First-principles data

## hexagonal AlTa$_2$C (space group P6$_3$/mmc, #194), B bound to the Ta vacancy, B adjacent to 2 Al and 4 Ta, one Al_Ta antisite formed by Al vacating its own site
r2SCAN+rVV10 on rescaled r2SCAN geometries results
remark: not checked against measurements; the lowest interstitial has a host atom off its site, which may take a high barrier to reach; in the undisturbed crystal it would dissolve less, bind to vacancies more strongly and perhaps move faster; a site further from the vacancy may bind it more
E$_b$ of interstitial B to the vacancy (no ZPE, E$_b$ > 0 for attraction): 0.17 eV
B–vacancy binding energy (relative to interstitial B, positive for attraction, with r2SCAN ZPE correction): 0.25 eV

## cubic ZrC (space group Fm-3m, #225), B bound to the Zr vacancy, B coordinated to 4 C, host C in off-lattice positions
r²SCAN results
remark: not checked against measurements; the lone vacancy reconstructs, with host C displaced off the lattice sites
E$_b$ of interstitial B to the vacancy (no ZPE, E$_b$ > 0 for attraction): 4.02 eV
interstitial B–vacancy binding energy including zero-point energy (positive = attractive): 4.05 eV

## Mo3Si (space group Pm-3n), B trapped at a vacancy of Si, B next to 12 Mo
PBEsol on rescaled r2SCAN geometries results
remark: not checked against measurements
E$_b$ of interstitial B to the vacancy (no ZPE, E$_b$ > 0 for attraction): 5.35 eV
B–vacancy binding energy (relative to interstitial B, positive for attraction, with r2SCAN ZPE correction): 5.42 eV